Computed values

PBEsol on rescaled r²SCAN geometries gives a free-standing (10-10) slab, 3.11 nm thick, of Re [No. 194] (26-atomic-layer slab, Re-terminated on both sides with an unrelaxed first interlayer spacing of 0.80 Å) (remark: not checked against measurements) an energy ΔE above the bulk crystalline phase (T = 0 K) of 0.193 eV/atom and an effective surface energy γ$_{eff}$ at 0 K (excess energy per nominal area) of 3.28 J m⁻².

RPBE on rescaled r²SCAN geometries gives a free-standing 1.32 nm thick (100) film of TaN [Fm-3m] (6 atomic layers) (remark: not checked against measurements) an energy ΔE above the bulk crystalline phase (T = 0 K) of 0.044 eV/atom and an effective surface energy γ$_{eff}$ at 0 K (excess energy per nominal area) of 0.43 J m⁻².

PBEsol on rescaled r²SCAN geometries gives a free-standing (10-11) slab, 0.43 nm thick, of niobium silicide NbSi$_{2}$ [No. 180] (11-layer slab, Si-terminated on both sides, outermost Si–Si interlayer spacing 0.67 Å before relaxation) (remark: not checked against measurements; the relaxation wasn't fully converged) an energy per atom relative to the bulk crystal at 0 K (excess atoms referenced to diamond-structure Si) of 0.888 eV/atom and an excess energy per unit nominal surface area at 0 K with diamond-structure silicon as the reference for surplus atoms of 2.11 J m⁻².

DFT-r2SCAN gives a free-standing 3.1 nm thick (0001) film of Al3Ir [P63/mmc] (24 atomic layers, both faces Al-terminated and cut 1.32 Å above the next Al/Ir layer) (remark: not checked against measurements; magnetic here, unlike the bulk, perhaps spuriously) an energy ΔE above the bulk crystalline phase (T = 0 K) of 0.090 eV/atom and an effective surface energy γ$_{eff}$ at 0 K (excess energy per nominal area) of 1.46 J m⁻².

PBEsol on rescaled r²SCAN geometries gives an isolated [100] nanowire with a diameter of 0.62 nm, made of Al-Hf compound Al$_{3}$Hf [No. 139] (D0₂₂ structure, 7 atoms per repeat, Al$_{5}$Hf$_{2}$) (remark: not checked against measurements; run without spin, though it may be magnetic) an energy ΔE above the bulk crystal at T = 0 K with Hf metal as the reservoir for atoms in excess of stoichiometry of 1.454 eV/atom and a surface energy per nominal area at 0 K (excess atoms referenced to Hf metal) of 2.14 J m⁻².

DFT-PBEsol predicts that an isolated [110] nanowire with a diameter of 0.61 nm, made of Ni [No. 225] (7 atoms per unit cell) (remark: not checked against measurements) has an energy ΔE above the bulk crystalline phase (T = 0 K) of 1.188 eV/atom and an effective surface energy γ$_{eff}$ at 0 K (excess energy per nominal area) of 2.82 J m⁻².

DFT-r2SCAN gives an isolated [111] nanowire with a diameter of 0.43 nm, made of tantalum carbide TaC [No. 225] (10-atom Ta$_{5}$C$_{5}$ repeat unit) (remark: not checked against measurements; partly reconstructed from the ideal cut; magnetic here, unlike the bulk, perhaps spuriously) an energy ΔE above the bulk crystalline phase (T = 0 K) of 2.319 eV/atom and an effective surface energy γ$_{eff}$ at 0 K (excess energy per nominal area) of 3.57 J m⁻².

RPBE on rescaled r²SCAN geometries gives an isolated [10-10] nanowire with a diameter of 0.64 nm, made of Pd-Al compound Pd$_{2}$Al$_{3}$ [No. 164] (15-atom Al$_{9}$Pd$_{6}$ repeat unit) (remark: not checked against measurements; partly reconstructed from the ideal cut) an energy ΔE above the bulk crystalline phase (T = 0 K) of 0.811 eV/atom and an effective surface energy γ$_{eff}$ at 0 K (excess energy per nominal area) of 1.28 J m⁻².